DFT results

Calculations on Cd4HgS3Te2 [Cm] with Stillinger-Weber (force field) yield a bulk modulus of 52 GPa.

With MACE-MPA-0 (machine-learned potential), we obtain for AuPtRh2Mg4 [R-3m] a bulk modulus of 109 GPa.

Calculations on Ga2Nb5TaN2 [Amm2] with DFT-PBEsol yield a bulk modulus of 225 GPa.

With SevenNet-l3i5 (machine-learned potential), we obtain for PtPdRb2O4 [Amm2] a bulk modulus of 25 GPa.

With DFT-HSE06, we obtain for Al4NiPt3 [P4/mmm] a bulk modulus of 192 GPa.

With MACE-MPA-0 (machine-learned potential), we obtain for Zn6HgCdSe8 [Cm] a bulk modulus of 52 GPa.

With rVV10, we obtain for MoNbTaS5Se [P1] a bulk modulus of 53 GPa.

With DFT-r2SCAN, we obtain for Fe5Ge [P-3m1] (remark: doubtful) a bulk modulus of 166 GPa.